formula & space group & functional & remark & result & expt. \\
\hline
monoclinic ZnHgCdS3 & Cm, No. 8 & DFT (PBE) & doubtful & average high-frequency dielectric constant 7.860; mean long-wavelength refractive index 2.804 & - \\
CsRbGeF6 & F-43m & DFT (PBEsol) & - & average high-frequency dielectric constant 1.992; mean long-wavelength refractive index 1.411; signed birefringence (n_ε − n_ω) 0.000 & - \\
tetragonal Cd3F2Cl4 & I4/mmm, No. 139 & DFT (PBEsol) & - & average high-frequency dielectric constant 2.908 & - \\
cubic TiZrBa2O6 & Fm-3m, No. 225 & DFT (PBE) & - & average high-frequency dielectric constant 5.651; mean long-wavelength refractive index 2.377; signed birefringence (n_ε − n_ω) 0.000 & - \\
rhombohedral Sb2SSeTe & R3m, No. 160 & PBE+D3(BJ) & doubtful & average high-frequency dielectric constant 32.43; mean long-wavelength refractive index 5.695 & - \\
cubic KCsTeCl6 & F-43m, No. 216 & DFT (PBE) & - & average high-frequency dielectric constant 3.098 & - \\
wurtzite aluminum nitride & P63mc, No. 186 & DFT (PBE) & - & average high-frequency dielectric constant 4.543; mean long-wavelength refractive index 2.131; signed birefringence (n_ε − n_ω) 0.052 & electronic permittivity = 4.6, refractive index = 2.2 (wurtzite, 300 K) \\
tetragonal ZrP2S6 & P42/m, No. 84 & DFT (PBE) & - & average high-frequency dielectric constant 6.102; mean long-wavelength refractive index 2.470 & - \\